Simulation summary

crystal  space group  case  theory  remark  result
the aqueous cleavage of the In-As bond of In(OH)2(H2O)-AsH2 (a cluster model of InAs) by water (helped by NH3)  -  3 further explicit waters, etchant at 1 mol/L, a path on which the metal first binds the new group  ωB97M-V/C-PCM//B3LYP-D4  this method missed its lab check; the metal has fewer neighbors than in many solids, so may react far more easily than its film; the metal may hold too few waters; ωB97M-V's barriers on metals are below measured ones  Gibbs energy barrier at 25 °C (largest rise from the reactants or any minimum reached first) 124.1 kJ/mol; log10 of the Eyring rate per bond in s⁻¹ (25 °C, 1 mol/L of etchant) -8.9
gas-phase dissociative ionization e⁻ + SnCl2(OMe) → SnCl(OMe) + Cl⁺ + 2 e⁻  -  -  ωB97M-V//ωB97X-D3(BJ)  not checked against measurements  thermochemical threshold energy at 0 K 14.77 eV
the aqueous cleavage of the Si-Cl bond of SiH(SiH3)2-Cl (a cluster model of silicon after a halogen's etch) by water  -  3 further explicit waters, in pure water, associative path  ωB97M-V/C-PCM//B3LYP-D4  this method missed its lab check; no saddle was found, so a constrained structure stands in for it  Gibbs energy of the first transition state relative to the separated reactants (Si-O forms, 25 °C) 34.7 kJ/mol
Cu–Kr pair (neutral atoms, isolated)  -  lowest electronic state found, spin-unrestricted  scalar-relativistic r2SCAN  -  expectation value of S² (1.2 Å apart) 0.75; expectation value of S² (1.3 Å apart) 0.75; expectation value of S² (1.4 Å apart) 0.75; expectation value of S² (1.5 Å apart) 0.75; expectation value of S² (1.6 Å apart) 0.75; expectation value of S² (1.8 Å apart) 0.75
reaction Ir(hfac)(CO)2* → Ir(CF3C(O)CC(CF3)O)(CO)2* + H* on Ir(211)  -  hfac: hexafluoroacetylacetonate  rev-vdW-DF2  this method missed its lab check  activation barrier from the adsorbed reactant 1.58 eV; energy of the transition state relative to the gas-phase reactant -2.62 eV
Ag$_{2}$ScAl  Fm$\bar{3}$m  (110) top surface, current in that plane and perpendicular to [1-10], single crystal with fully diffuse surfaces  r2SCAN + a Boltzmann size-effect model  not checked against measurements; its bulk resistivity comes from a calculation that missed its lab check  thin-film resistivity at 295 K (5 nm thick) 25.1 μΩ cm; thin-film resistivity at 295 K (10 nm thick) 21.4 μΩ cm; thin-film resistivity at 295 K (20 nm thick) 19.4 μΩ cm
baddeleyite-type hafnium dioxide  -  $\mathrm{As_{Hf}}$, net spin 0 μB at charge -3 and 1 μB at charge -4  DD-r2SCAN  one charge is never the lowest (negative U); the same atoms are lower as another defect; it has rearranged away from the named sites  mass-weighted displacement ΔQ between the charge states (-3/-4) 11.95 amu^½ Å; largest displacement of an atom between the charge states (-3/-4) 1.32 Å
TiCl$_{3}$⁺ + SiH$_{3}$O + 2e⁻ channel in electron ionization of gas-phase TiCl$_{3}$(OSiH$_{3}$)  -  -  CCSD(T)//ωB97X-D3(BJ)  not checked against measurements; some of this molecule's thresholds have a large triples correction  thermochemical threshold energy at 0 K 13.84 eV